* gas-phase dissociative electron attachment e⁻ + AlH2(NMe2) → AlH(NMe2) + H⁻: CCSD(T)//ωB97X-D3(BJ) (remark: not checked against measurements) 0 K thermochemical limit for the reaction 2.93 eV
* FSG (SiOF) with 7 at.% F (modeled as Si₃₆F₈O₆₈), one H2O molecule, at one cell's bottleneck, in a ring of 10 Si and 10 O atoms, centred 2.37 Å from the nearest atom of the undisturbed glass, closest contact H to F 1.80 Å: transition-state theory on r²SCAN+rVV10 (remark: not checked against measurements; the glass is a bond-switching model; may hold only below about 10^4 Pa; uncertain by an order of magnitude or more; a real film may be far more permeable) log₁₀ gas permeability in mol·m/(m²·s·Pa), that cell, dilute limit, 25 °C -12.3
* zinc-blende Si₀.₅Ge₀.₅, Cuᵢ defect, an ordered alloy, charge 0, spin 1/2, about Td symmetry, nucleus: Cu with 4 Si at 2.45 Å and 6 Ge at 2.80 to 2.81 Å, part of the defect and with the most spin: HSE06 (remark: transition-metal guests' couplings missed their lab check; probably depends on the cell's size) copper-63 hyperfine interaction along the principal axis of weakest coupling 1723 MHz, intermediate-magnitude principal value of the ⁶³Cu hyperfine tensor 1723 MHz, ⁶³Cu principal hyperfine coupling constant (largest in magnitude) 1723 MHz, core-electron part A_1c of the ⁶³Cu contact hyperfine coupling 11.4 MHz
* dissociative electron attachment to gas-phase AsBr₂ yielding Br⁻ and AsBr: PBE0-D3(BJ)//ωB97X-D3(BJ) (remark: not checked against measurements) 0 K thermochemical limit for the reaction -0.59 eV
* PdP₂ (space group C2/c): optB88-vdW//rev-vdW-DF2 (remark: not checked against measurements; counts from a falsely ferromagnetic state of an element) E_f (from solid Pd and black phosphorus) -0.43 eV per atom
* SiBr₃Cl* on tetragonal MoSi₂(110) (Mo/Si termination): rev-vdW-DF2 shortest bond from adsorbate Si to surface Si 2.52 angstrom, shortest Br–Mo bond length between adsorbate and surface 2.67 angstrom, adsorbate Cl–Si bond length 2.11 angstrom, d_max(Si-Br) within the adsorbate 2.54 angstrom
* monoclinic HfO₂(010) sandwiched between W(110) electrodes with 5.6 additional O atoms/nm², O atom (bonded to 4 Hf at 2.12 to 2.39 Å; 3.5 Å from the defect's centre; 4.1 Å into the monoclinic HfO2(010) from the electrode's outer plane) at N on O's site (1.7 Å into the monoclinic HfO2(010) from the electrode's outer plane) in a stack: PBEsol ΔSCF on r²SCAN geometries (remark: atoms' shifts narrowly missed their lab check; one small model of the interface; the shift's zero is unsure by a few tenths of an eV) binding-energy shift of the O 1s photoelectron line from its mean position in defect-free m-HfO₂(010) at 3–5.5 Å from the metal 0.33 eV, initial-state component of the O 1s CLS vs. the mean line in pristine m-HfO₂(010) at 3–5.5 Å from the metal 0.33 eV, total minus initial-state O 1s binding-energy shift, both referenced to the average 3–5.5 Å from the metal in monoclinic HfO₂(010) without the defect 0.00 eV
* polar orthorhombic ZrO₂ with Sn substituting for 6.25% of the cations, stress-free, one quasi-random Zr30Sn2O64 cell, uniform polarization reversal with the polar and spacer layers swapping roles: r²SCAN+rVV10 (remark: this method missed its lab check; another path to the same state is lower; real films switch at far lower fields) intrinsic coercive field from max. dE/dP along the path, forward switching 13.1 MV/cm, intrinsic coercive field for backward switching, from the steepest slope of the energy path 13.2 MV/cm
* aqueous-phase attack of H2O on the oxide of SiGe (modeled by the Si(OH)₃-OGe(OH)₃ cluster) with rupture of the Si–O bond, 3 further explicit waters, in pure water, associative path: r²SCAN-D4/SMD//B3LYP-D4 (remark: this method missed its lab check) Gibbs free energy of the reactant complex relative to the separated reactants at 25 °C -5.2 kJ/mol, Gibbs free energy of the first intermediate (adduct) relative to the separated reactants at 25 °C 47.9 kJ/mol, relative Gibbs energy of TS2 (2 H transfers, 25 °C, separated reactants = 0) 60.7 kJ/mol, ΔG(IM2) relative to isolated reactants (adduct, T = 25 °C) 58.3 kJ/mol, ΔG(INT3, adduct) vs. separated reactants at 25 °C 55.2 kJ/mol, Gibbs free energy of the product complex relative to the separated reactants at 25 °C 4.5 kJ/mol
* Si(100)-(2×1) saturated with coadsorbed NH₂ and H (one of each per dimer, NH₂ in a same-side arrangement along the row), etch step (*Si)2(*SiH)Si(NH2) + HF(g) → (*Si)2SiF(NH2) + *SiH2 (HF breaking the Si-Si dimer bond), 1.18 nm² cell: RPBE//r²SCAN+rVV10 (remark: r2SCAN+rVV10 missed its lab check on barriers; a higher saddle may lie on the way) energy barrier from the adsorbed reactants to the transition state 1.83 eV, saddle-point energy relative to the separated-reactant asymptote 1.32 eV, reverse activation barrier 2.16 eV
* ZnInGaO₄ (space group R3m), Ti_Ga defect: DD-RSH-CAM shortest Ti–O bond length, q = +1 1.85 angstrom, displacement of Ti from the lattice site in charge state +1 0.01 angstrom, shortest Ti–O bond length, q = 0 1.90 angstrom, displacement of Ti from the lattice site in charge state 0 0.06 angstrom
* the gas-phase dissociative electron attachment e⁻ + SnF4(SMe2) → SnF4⁻ + Me2S: PBE0-D3(BJ)//ωB97X-D3(BJ) (remark: not checked against measurements) 0 K thermochemical limit for the reaction -1.46 eV
* GaN(0001)–Al₂O₃ interface structure, N atom (bonded to 1 H at 1.01 Å and 3 Ga at 1.96 to 1.97 Å; bonded to the added H; 1.3 Å into the GaN from the interface at the N face (000-1) of GaN) at interstitial H (charge +1; 2.3 Å into the GaN from the interface at the N face (000-1) of GaN) in a stack: r²SCAN ΔSCF on HSE06 geometries (remark: atoms' shifts narrowly missed their lab check; one small model of the interface; the glass has partly ordered) N 1s binding energy minus its average over interior sites of the GaN without the defect 0.91 eV
* polar orthorhombic (Pca21) Hf0.5Zr0.5O2 with Al on 3.12% of the cation sites and F on 1.56% of the anion sites, stress-free, one quasi-random Zr16Hf15AlO63F cell, single domain, axis 1 the long one and 3 along the polarization as counted from fluorite: r2SCAN (remark: not checked against measurements) C11 342 GPa, C22 394 GPa, C33 392 GPa, C23 130 GPa, C13 98 GPa, C12 130 GPa
* a-SiO₂ carrying 1.4 free OH nm⁻², reaction Si* + HCOOH(g) → Si(HCOO)* + H* (on O) at a top Si atom (originally bonded to 4 O), 1.45 nm² cell: r²SCAN+rVV10 (remark: not checked against measurements; one patch of a glass that a learned potential made; the site is in a strained three-membered ring; the surface is metastable, as it has a lower form) reaction energy of the ligand uptake step -1.75 eV
* the gas-phase reaction SiH4 + H2S → SiH3(SH) + H2: ωB97M-V//PBE0-D3(BJ) (remark: not checked against measurements) reaction enthalpy at 298 K -35.4 kJ/mol, reaction Gibbs energy, Δ_rG, at T = 298 K and p = 1 bar -33 kJ/mol, reaction Gibbs energy, Δ_rG, at T = 500 K and p = 1 bar -33 kJ/mol, reaction Gibbs energy, Δ_rG, at T = 700 K and p = 1 bar -33 kJ/mol
* polar orthorhombic (Pca21) ZrO2 with Y on 6.25% of the cation sites and compensating vacancies on 1.56% of the O sites, (001) film at +2% biaxial strain, one quasi-random Zr30Y2O63 cell: r²SCAN+rVV10 mean q_B(Y) 2.25 e, mean q_B(Zr) 2.69 e, mean q_B(O) -1.35 e
* Si₃N₄(0001) (β phase, NH₂: 6.0 nm⁻², NH: 6.0 nm⁻²), Br atom (bonded to Ti; accepting 2 H bonds from N; one of 4 alike) of intact adsorbed TiBr4, coverage 0.67 per nm²: PBEsol ΔSCF on r²SCAN+rVV10 geometries (remark: not checked against measurements; less sure, as electrons probably drifted into a level that the hole pulls down) Br 3d5/2 XPS chemical shift referenced to the Br atom bonded to Ti in the free TiBr₄ molecule -3.14 eV
* gaseous Al(allyl)Me2: PBE0-D3(BJ) smallest Al-C interatomic distance, central atom to ligand 1.956 angstrom, longest Al-C bond length, centre to ligand 2.472 angstrom, intrinsic atomic orbital charge on the central Al 1.10 e, Q_Bader of the central Al 2.29 e
* clean (110) surface of tungsten, reaction Ti(NMe2)4 → Ti(NMe2)3* + NMe2* (Ti(NMe2)4 = tetrakis(dimethylamido)titanium), 1.13 nm² cell: r²SCAN+rVV10 d_TS(Ti–N) of the bond cleaved in the reaction 2.44 angstrom, lower bound on the imaginary frequency along the reaction coordinate at the transition state 118 cm-1
* reaction 2 Al(CH3CH(CH2)CH3)3(g) + IrCp(CO)2(g) → IrAl(s) + AlCp(g) + 6 CH3C(CH2)CH3(g) + 2 CO(g) + 3 H2(g): optB88-vdW//rev-vdW-DF2 (remark: this method missed its lab check, putting depositions too far uphill) electronic reaction energy ΔE_r 4.28 eV, reaction free energy ΔG(T = 200 °C, p_i = 1 bar for each gas) -2.95 eV, reaction free energy ΔG(T = 300 °C, p_i = 1 bar for each gas) -4.25 eV, reaction free energy ΔG(T = 400 °C, p_i = 1 bar for each gas) -5.55 eV
* the reaction CH2CHCH2* + O* → CH2CHCH* + OH* on Rh(111): rev-vdW-DF2 r(C···H) of the scissile bond in the transition structure 1.45 angstrom, H-O bond length in the transition state (forming bond) 1.30 angstrom, ν_imag of the transition state (magnitude, slab frozen) 1641 cm-1, Q_ads^TS (Bader, net) -0.84 e, E_ZPE(TS) − E_ZPE(IS) -0.20 eV
* originally adsorbate-free (111) facet of bixbyite Y₂O₃ after an uptake of 9.3 HCl per nm², 1.94 nm² cell: RPBE//r²SCAN+rVV10 (remark: a rebuilt layer, which a real surface needn't reach) change in vacuum level on surface modification, aligned to the potential in the slab interior 1.94 eV
* pristine (100) facet of Cu, ordered monolayer of the thiol C4H10S (R-SH → RS* + ½ H2, R = butyl), 3.94 molecules per nm², 1 per cell: rev-vdW-DF2 (remark: not checked against measurements) substrate work function before coating 4.81 eV